Computed values

Crystal & Symmetry & Case & Functional & Remark & Result & experiment \\
\hline
SrGa$_2$Se$_4$ (strontium selenogallate) & No. 66 & neutral Ga-site vacancy (V$_\text{Ga}$), 28-atom supercell, referenced to the pure elements & PBEsol & - & ΔE$_f$ 3.72 eV & - \\
WHf$_3$Se$_8$ & No. 25 & P substituting for Se (P$_\text{Se}$) (site 2 of 4), substituted fraction x = 1/16 & r²SCAN+D3(BJ) & - & a-axis length 3.561 Å; cell parameter along the b axis 12.66 Å; cell length c 6.248 Å; average distance from the impurity site to the 3 nearest atoms 2.521 Å; per-atom volume change ΔV/V$_0$ -1.491 % & - \\
ZnRh$_2$O$_4$ (zinc rhodate) & No. 227 & - & r2SCAN & doubtful: it includes the strain energy of another functional's geometry & ΔH$_f$ -1.17 eV atom⁻¹ & - \\
CoPtSi$_2$ & No. 31 & - & PBE & - & density of states within about 0.2 eV of the Fermi energy 0.203 states/eV per atom & - \\
In$_2$CTe & No. 160 & (11$\bar{2}$0) surface plane, film thickness 3.9 Å & PET-MAD-S 1.6 (machine-learned potential) & - & specific surface energy 0.45 J m-2 & - \\
TaAs (tantalum monoarsenide) & No. 109 & - & PBE & - & elastic stiffness c44 91.46 GPa; VRH Poisson's ratio 0.262; polycrystalline longitudinal sound velocity 5.056 km s⁻¹; polycrystalline transverse sound velocity 2.871 km s⁻¹; Debye temperature from elastic constants 365.5 K & - \\
Sc$_4$AlN$_5$ & No. 139 & (110) surface plane, film thickness 4.4 Å & PBEsol & - & E$_{vac}$ − E$_{CBM}$ 2.79 eV & - \\
Mo$_2$SSe$_2$Te & No. 11 & ultrathin sheet, number of layers: 1 & r2SCAN & - & m$_h$* (harmonic average over directions) 0.631 m₀ & - \\
NbWTeS$_3$ & - & ultrathin sheet & PET-OMAD-S (machine-learned potential) & - & enthalpy of mixing from the two-dimensional end members NbWS$_4$ and NbWTe$_4$ of the same structure type -2.841 meV/atom & - \\
AuCd & No. 187 & (11$\bar{2}$0) surface plane, film thickness 6.1 Å & PBEsol & - & work function φ 4.21 eV & - \\
rutile magnesium difluoride & - & - & PBE0@PBE & - & calculated largest energy gap near the Fermi level 10.14 eV; calculated HOMO-LUMO gap 10.14 eV & optical gap = 11.8 eV (single crystal, approximate one-photon absorption edge) \\
YScInN$_3$ & No. 47 & neutral Y interstitial (Y$_\text{i}$), 24-atom supercell & PBE & - & total spin magnetic moment of the cell 0.978 μB; maximum site-projected spin moment 0.114 μB & - \\
Co$_2$ZrSi$_2$ & No. 139 & (100) surface plane, film thickness 7.4 Å & LDA & - & density of states within about 0.2 eV of the Fermi energy 1.016 states/eV per atom & - \\
Mg$_2$Zn$_3$S$_5$ & No. 160 & Br substituting for S (Br$_\text{S}$) (site 5 of 5), Br doping level: 6.67% & RPBE & - & calculated largest energy gap near the Fermi level 2.533 eV; calculated HOMO-LUMO gap 0.000 eV & - \\
K$_2$Na$_3$Cl$_5$ & No. 139 & (100) surface plane, film thickness 4.2 Å & r²SCAN0+D4 & - & E$_{vac}$ − E$_{CBM}$ 0.84 eV & - \\
CoPd & No. 12 & (100) surface plane, film thickness 4.4 Å & PBE & - & density of states within about 0.2 eV of the Fermi energy 1.363 states/eV per atom; spin polarization near E$_F$ -75.47 %; maximum site-projected spin moment 2.040 μB & - \\